{"formula": "LuTlSe₂", "sg": "R3̄m, No. 166", "case": "neutral oxygen interstitial (Oᵢ), 28-site supercell", "xc": "optB88-vdW", "remark": "doubtful", "calculated largest spacing between adjacent energy levels near the Fermi level [eV]": 0.608}